First-principles data

| Compound | System | Method | Remark | Isotropic ⁷³Ge hyperfine coupling a [MHz] | Axial ⁷³Ge hyperfine coupling b (A∥ = a + 2b) [MHz] |
|---|---|---|---|---|---|
| zinc-blende GeSi | Si_i center, an ordered alloy, charge -1, spin 1/2, about C1 symmetry, nucleus: Ge with 2 Ge at 2.39 to 2.59 Å and 2 Si at 2.53 to 2.55 Å, part of the defect and with the most spin | DD-PBE0 on HSE06 geometries | the state is in doubt; probably depends on the cell's size; the isotropic part lacks core polarization | 1.51 | -7.22 |
| α-Ge | V_Ge–V_Ge complex, at the measured lattice, charge -1, spin 1/2, about Cs symmetry, nucleus: Ge with 3 Ge at 2.47 to 2.54 Å, 4.49 Å from the atom with the most spin, mean of 2 alike | DD-PBE0 on HSE06 geometries | this charge is never the stable one; may be spin-contaminated; the isotropic part lacks core polarization | -61.8 | -2.76 |